Simulation summary

Crystal & Symmetry & Functional & Shear modulus [GPa] & Young's modulus [GPa] \\
\hline
Sn$_{2}$Rh$_{3}$Tb & #164 & r2SCAN & 36 & 98 \\
VBaKO$_{4}$ & #62 & r2SCAN+rVV10 & 20 & 54 \\
YAl2 & Fd-3m & r2SCAN & 69 & 163 \\
InLa$_{2}$Si$_{2}$ & #55 & r2SCAN & 39 & 98 \\
Zn$_{5}$Ni$_{6}$Ti & #10 & r2SCAN & 69 & 182 \\
Ga$_{5}$CuSc & #123 & r2SCAN & 31 & 82 \\
SnOsSc$_{2}$ & #225 & r2SCAN+rVV10 & 46.4 & 125 \\
LuLaO$_{3}$ & #62 & r2SCAN+rVV10 & 76 & 197 \\
ordered Ta$_{0.5}$Nb$_{2.5}$C$_{2}$ & #12 & r2SCAN & 140 & 353 \\
SnGaY$_{2}$ & #11 & r2SCAN+rVV10 & 50 & 123 \\
Ag$_{23}$NaS$_{8}$F$_{8}$ & #1 & r2SCAN & 9 & 25 \\
AlZn$_{3}$AsS$_{3}$ & #160 & r2SCAN & 38 & 97 \\
Ca3Al3N5 & P-1 & r2SCAN+rVV10 & 66 & 168 \\
BaMg2V2O8 & P-3 & r2SCAN+U & 22 & 59 \\
Co$_{21}$Cr$_{2}$B$_{6}$ & #225 & r2SCAN & 93 & 243 \\
Mo$_{2}$V$_{2}$O$_{11}$ & #166 & r2SCAN & 29 & 76 \\
Ni$_{2}$CoSc$_{4}$ & #166 & r2SCAN & 43 & 111 \\
Ge$_{3}$Te$_{4}$ & #166 & r2SCAN & 7 & 19 \\
Zr$_{3}$C$_{2}$Sb & #194 & r2SCAN & 86 & 220 \\
InSbO$_{4}$ & #65 & r2SCAN & 84 & 219 \\
nevskite (BiSe) & - & r2SCAN+rVV10 & 19 & 48 \\
Ag2CdGeTe2Se2 & C2 & r2SCAN+rVV10 & 13 & 36 \\
G-phase Co$_{16}$Nb$_{6}$Ge$_{7}$ & - & r2SCAN & 111 & 283 \\
InAgCuTm & #216 & r2SCAN & 35 & 93 \\